| compound | space group | system | functional | remark | result | measured |
|---|---|---|---|---|---|---|
| Ga2AlBN4 | Pm | - | SCAN | doubtful | hole eff. mass (directional harmonic avg.) 0.556 m0 | - |
| CdGeO₃ | #167 | (0001) biaxial strain, ε = +1% | WC | - | hole eff. mass (directional harmonic avg.) 1.998 m0 | - |
| cubic SrF2 | Fm-3m | +1.5% biaxial strain in the (001) plane | PBE | - | hole eff. mass (directional harmonic avg.) 2.263 m0; energy relative to the unstrained structure 2.908 meV atom⁻¹; half-trace of the in-plane stress tensor (compression negative) 1.867 GPa | - |
| aluminum gallium phosphide AlGaP₂ | #156 | (0001) plane strained biaxially by +2%, remaining dimensions unchanged | PBE+D4 | - | hole eff. mass (directional harmonic avg.) 0.368 m0 | - |
| potassium tin chloride K₂SnCl₆ | #225 | +2.4% [110] uniaxial strain | PBE | doubtful | hole eff. mass (directional harmonic avg.) 1.168 m0 | - |
| Al5InAsSb5 | Cm | - | PBE | - | hole eff. mass (directional harmonic avg.) 0.129 m0 | - |
| indium aluminum antimonide InAlSb₂ | #115 | ε = +1% along [100], all other strain components zero | PBE | doubtful: the gap is so narrow that the bands may be inverted | hole eff. mass (directional harmonic avg.) 0.049 m0 | - |
| lanthanum lutetium aluminum oxide LaLuAl₂O₆ | #121 | (001) biaxial strain, ε = +3% | r2SCAN | doubtful | hole eff. mass (directional harmonic avg.) 1.441 m0 | - |
| Bi2InGaO6 | P-6m2 | - | PBE | - | hole eff. mass (directional harmonic avg.) 1.384 m0 | - |
| gallium aluminum arsenide Ga₂AlAs₃ | #44 | ε = +1.6% along [010], all other strain components zero | GLLB-SC | - | hole eff. mass (directional harmonic avg.) 0.142 m0 | - |
| KNaNbO₆Sb | #216 | - | PBE | doubtful | hole eff. mass (directional harmonic avg.) 1.457 m0 | - |
| Ag₃PS₄ | #31 | (001) biaxial strain, ε = +1.2% | LDA | - | hole eff. mass (directional harmonic avg.) 1.092 m0 | - |
| strontium mercury gallium oxide Sr₂HgGa₂O₆ | #166 | - | PBE+D3 | doubtful | hole eff. mass (directional harmonic avg.) 1.250 m0 | - |
| CuGeInS₄ | #82 | (001) plane strained biaxially by +2.4%, remaining dimensions unchanged | LDA | - | hole eff. mass (directional harmonic avg.) 0.423 m0; energy relative to the unstrained structure 6.829 meV atom⁻¹; half-trace of the in-plane stress tensor (compression negative) 2.068 GPa | - |
| magnesium cadmium oxide Mg₃CdO₄ | #221 | (001) biaxial strain, ε = -1% | BLYP | doubtful | hole eff. mass (directional harmonic avg.) 0.680 m0 | - |
| scandium strontium tantalum oxide ScSr₂TaO₆ | #25 | - | LAK | - | hole eff. mass (directional harmonic avg.) 1.512 m0 | - |
| sodium technetium oxide NaTcO₄ | #88 | at a pressure of 3 GPa | PBEsol | - | hole eff. mass (directional harmonic avg.) 2.621 m0 | - |
| lead zinc sulfide PbZnS₂ | #166 | - | PBE | doubtful: the gap is so narrow that the bands may be inverted | hole eff. mass (directional harmonic avg.) 0.307 m0 | - |
| Cd₄S₂Te₃Zn | #160 | - | SCAN | - | hole eff. mass (directional harmonic avg.) 0.197 m0 | - |
| strontium scandium niobium oxide Sr₂ScNbO₆ | #25 | - | PBEsol | doubtful | hole eff. mass (directional harmonic avg.) 1.454 m0 | - |
| Si | C2/m | +3.6% uniaxial strain along [100] | PBEsol | doubtful: the gap is so narrow that the bands may be inverted | hole eff. mass (directional harmonic avg.) 0.241 m0 | unstrained Si (phase not stated): hole mass = 0.16 m_e (smallest effective mass) |
| barium cadmium fluoride Ba₃CdF₈ | #221 | - | PBEsol | - | hole eff. mass (directional harmonic avg.) 3.341 m0 | - |
| magnesium tin tantalum oxide MgSnTa₂O₈ | #38 | (010) biaxial strain, ε = +0.5% | r2SCAN | - | hole eff. mass (directional harmonic avg.) 1.487 m0 | - |
| Li₂NbO₆Sb | #123 | - | PBE | doubtful | hole eff. mass (directional harmonic avg.) 1.701 m0 | - |